First-principles data

| Crystal | Symmetry | System | Functional | Remark | Result | measured |
|---|---|---|---|---|---|---|
| Cu₂AgAu | P2/m | - | r2SCAN | - | volumetric mass density 12.21 g/cm3; mean NN distance 2.687 Å; unit-cell parameter a 4.589 Å; unit cell dimension b 2.810 Å; length of lattice vector c 4.875 Å; β angle of the conventional unit cell 110.9 ° | - |
| Hf₃NbNi₂ | Fmm2 | - | r2SCAN | - | volumetric mass density 12.09 g/cm3; mean NN distance 2.649 Å; unit-cell parameter a 5.091 Å; unit cell dimension b 9.247 Å; ⟨d⟩ from the Hf site to its 15 NNs 3.082 Å | - |
| LuSc3N4 | P-6m2 | - | r2SCAN | - | volumetric mass density 5.390 g/cm3; mean NN distance 2.181 Å; unit-cell parameter a 3.778 Å; length of lattice vector c 9.117 Å; ⟨d⟩ from the Lu site to its 5 NNs 2.245 Å | - |
| SrLaInSn | F4̄3m | - | r2SCAN | - | volumetric mass density 5.993 g/cm3; mean NN distance 3.459 Å; unit-cell parameter a 7.989 Å; ⟨d⟩ from the Sr site to its 8 NNs 3.459 Å | - |
| LaSb₂O₄I | P4/mmm | - | r2SCAN | - | volumetric mass density 6.440 g/cm3; mean NN distance 2.404 Å; unit-cell parameter a 3.910 Å; length of lattice vector c 9.669 Å; ⟨d⟩ from the Sb site to its 4 NNs 2.190 Å | - |
| Na₂InSbI₆ | R3 | - | HSE06 | - | volumetric mass density 4.126 g/cm3; mean NN distance 3.111 Å; unit-cell parameter a 8.085 Å; length of lattice vector c 22.26 Å; ⟨d⟩ from the Sb site to its 6 NNs 3.039 Å | - |
| SrNbNO₂ | P4mm | - | r2SCAN | - | volumetric mass density 5.372 g/cm3; mean NN distance 2.054 Å; unit-cell parameter a 3.942 Å; length of lattice vector c 4.506 Å; ⟨d⟩ from the Sr site to its 12 NNs 2.954 Å | - |
| MgPb2SnSe2S2 | P2/m | - | r2SCAN | - | volumetric mass density 6.372 g/cm3; mean NN distance 2.854 Å; unit-cell parameter a 7.154 Å; unit cell dimension b 4.156 Å; length of lattice vector c 7.211 Å; β angle of the conventional unit cell 108.6 ° | - |
| TiAuIn | P6₃/mmc | - | r2SCAN | - | volumetric mass density 10.79 g/cm3; mean NN distance 2.775 Å; unit-cell parameter a 4.654 Å; length of lattice vector c 5.899 Å; ⟨d⟩ from the Au site to its 11 NNs 2.941 Å | - |
| gamma′-TiCo₃ | - | (110) biaxial strain, ε = +2.4% | r2SCAN | doubtful | volumetric mass density 7.841 g/cm3; mean NN distance 2.495 Å; minimum distance from Co to its nearest neighbors 2.495 Å; longest Co–neighbour distance in the first coordination sphere 2.597 Å; lattice strain perpendicular to the (110) planes -1.615 % | - |
| In₄S₄TeSe | Imm2 | - | r2SCAN | - | volumetric mass density 4.152 g/cm3; mean NN distance 2.511 Å; unit-cell parameter a 7.428 Å; unit cell dimension b 7.602 Å; length of lattice vector c 11.25 Å; ⟨d⟩ from the In site to its 4 NNs 2.549 Å | - |
| CaCu | R3̄m | - | r2SCAN | - | volumetric mass density 3.244 g/cm3; mean NN distance 2.710 Å; unit-cell parameter a 4.138 Å; length of lattice vector c 21.46 Å; ⟨d⟩ from the Ca site to its 6 NNs 3.037 Å | CaCu (α, Pnma): density = 3.52 g/cm³ (X-ray diffraction) |